Computed values

* the gas-phase abstraction Ni(Me-amd)2 + OH → Ni(CH3NC(CH3)NCH2)(Me-amd) + H2O, Me-amd: N,N'-dimethylacetamidinate: ωB97X-D3(BJ) r_O–H (new bond in product 2) 0.96 angstrom, Mayer bond order between the newly bonded O and H atoms in the second product 1.00, Hirshfeld (stockholder) charge on the second product's O atom -0.33 e